First-principles data

Formula	Space group	System	Theory	Remark	Result
Hf2ZrSiC4	P3m1	(11-20) surface, 3.5 Å film	HSE12s	-	theoretical band gap 1.47 eV
monoclinic V$_5$SeS$_3$	No. 8	-	PBEsol	-	volume 14.0 Å³/atom
hexagonal Sn$_2$In$_3$RhLa$_3$	No. 189	-	PET-OMat-S (machine-learned potential)	without LO-TO splitting	top optical phonon 143 cm-1
triclinic Sn$_3$Ge$_3$Si$_8$	No. 1	neutral tin interstitial, supercell size: 42 atoms	PBEsol	-	largest shift of a host atom 2.555 Å
orthorhombic Ti$_3$Se(010)	No. 63	film 4.7 angstroms in thickness	HSE06	doubtful: it includes the strain energy of another functional's geometry	surface energy 2.01 J/m2
trigonal Al$_2$BP$_2$As	No. 156	antimony dopant on an arsenic site (next to 4 Al), 1-in-8 replacement	r²SCANh	-	theoretical widest gap near the Fermi level 0.832 eV; theoretical gap between filled and empty levels 0.832 eV
beta-Ge3N4	P63/m	Re substituting for Ge, 1 in 18	MS0	-	net spin moment of the cell 1 μB; largest spin moment on one atom 0.699 μB
Ga$_3$Ta$_5$	-	(100) thin film, approx. thickness 10 Å, Al instead of the outermost Ga	PBEsol	-	work function 4.34 eV
K3MgZn2As3O12	C2	-	MACE-MPA-0 (machine-learned potential)	-	transverse speed of sound in a polycrystal 2.349 km/s; elastic Debye temperature 298.9 K
scheelite ZrGeO$_4$	-	tin dopant on a germanium site, 1-in-4 replacement	PBEsol	-	substitution energy 0.71 eV
tetragonal BaNa$_2$SiSe$_4$	No. 121	-	evGW@r²SCAN	-	theoretical widest gap near the Fermi level 3.969 eV; theoretical gap between filled and empty levels 3.969 eV
Co3Si	I4/mcm	(101) surface, 4.0 Å film	PBEsol+SOC	-	work function 4.97 eV
monoclinic K$_2$SbBr$_5$(100)	No. 5	film 11.8 angstroms in thickness	PBEsol	-	mean distance to the nearest neighbour 2.835 Å; distance between the film's outermost nuclei 9.925 Å; shortest distance between two atoms 2.574 Å
trigonal GaMnMoC	No. 164	-	PBEsol	-	transverse speed of sound in a polycrystal 3.529 km/s; elastic Debye temperature 512.0 K
triclinic Cu$_3$Na$_2$Ge$_4$O$_{12}$	No. 2	silicon dopant on a germanium site (5-fold site), 1-in-8 replacement	r2SCAN	not the ground state; doubtful: the cells may differ in a second way, such as a distortion that only some of them made, so their differences needn't come from the stated change	lattice constant a 5.458 Å; lattice constant b 6.239 Å; lattice constant c 7.665 Å; mean distance from the doped site to its 5 nearest neighbours 1.920 Å; change in volume per atom -1.208 %
BaSn2Te3	P-1	-	HSE12s	-	theoretical smallest direct gap 1.002 eV; hole mass (harmonic mean over directions) 0.155 m_e